DFT results

A substitutional titanium impurity at the palladium site (Ti(Pd)) (11-fold site) in Pd2Ge [No. 157] (1 in 18) was studied in GGA-PBEsol, where its density of electronic states g(E) within roughly 0.4 eV on either side of the Fermi level equals 0.350 states/eV per atom.
Within HISS+SOC, a neutral hydrogen interstitial (H(i)) in WBe12 [No. 139] (52-atom cell) is found to have a density of electronic states g(E) within roughly 0.4 eV on either side of the Fermi level of 0.128 states/eV per atom.
Within r²SCAN, Cu2AgPt9 [No. 123] is found to have a density of electronic states g(E) within roughly 0.4 eV on either side of the Fermi level of 0.794 states/eV per atom.
Within HSE, D022 vanadium trialuminide is found to have a density of electronic states g(E) within roughly 0.4 eV on either side of the Fermi level of 0.197 states/eV per atom.
Within OFR2, a substitutional tin impurity at the platinum site (Sn(Pt)) in A15 PtCr3 [No. 223] (12.5% Sn) is found to have a density of electronic states g(E) within roughly 0.4 eV on either side of the Fermi level of 1.245 states/eV per atom.
AgNi2Ti2 [No. 127] was studied in DFT-LDA, where its density of electronic states g(E) within roughly 0.4 eV on either side of the Fermi level equals 0.901 states/eV per atom.
Within vdW-DF3-opt1, a substitutional tantalum impurity at the vanadium site (Ta(V)) (next to 2 Ti, 3 V and 9 W) in W5V5Ti2 [No. 156] (1 in 15) is found to have a density of electronic states g(E) within roughly 0.4 eV on either side of the Fermi level of 1.201 states/eV per atom.
Within HSE, a neutral missing lanthanum atom (v(La)) (site 1 of 3) in Au4La3Sr [No. 123] (32-atom cell) is found to have a density of electronic states g(E) within roughly 0.4 eV on either side of the Fermi level of 0.654 states/eV per atom.
Within MS2, Y3PSb2 [No. 69] is found to have a density of electronic states g(E) within roughly 0.4 eV on either side of the Fermi level of 0.123 states/eV per atom.
Zr15C10N2O3 [No. 2] (far pair) was studied in HSE, where its density of electronic states g(E) within roughly 0.4 eV on either side of the Fermi level equals 0.239 states/eV per atom.
Within r2SCAN+SOC, In substituting for Ga (site 1 of 3) in La2Au3ZnGa4 [P-4m2] (1 in 16) is found to have a density of electronic states g(E) within roughly 0.4 eV on either side of the Fermi level of 0.422 states/eV per atom.
Within OFR2, a neutral missing palladium atom (v(Pd)) in Zn2PdZr3 [No. 123] (24-atom cell) is found to have a density of electronic states g(E) within roughly 0.4 eV on either side of the Fermi level of 0.824 states/eV per atom.
A substitutional gallium impurity at the iron site (Ga(Fe)) in tetragonal diiron boride (1 in 16) was studied in HSE, where its density of electronic states g(E) within roughly 0.4 eV on either side of the Fermi level equals 0.279 states/eV per atom, its spin polarisation near the Fermi level equals -14.88 %, its M_tot per cell equals 38.76 μB and its maximum local spin moment equals 2.909 μB.
Within GGA-PBEsol, neutral interstitial scandium (Sc(i)) in Al3ZnSc3Ge2 [No. 157] (27-atom cell) is found to have a density of electronic states g(E) within roughly 0.4 eV on either side of the Fermi level of 0.542 states/eV per atom.
A substitutional sulfur impurity at the nitrogen site (S(N)) in Rh2LaB2N [No. 139] (1 in 5) was studied in HISS, where its density of electronic states g(E) within roughly 0.4 eV on either side of the Fermi level equals 0.115 states/eV per atom.
Within HSE, Zn3Ca5 [No. 69] is found to have a density of electronic states g(E) within roughly 0.4 eV on either side of the Fermi level of 0.679 states/eV per atom.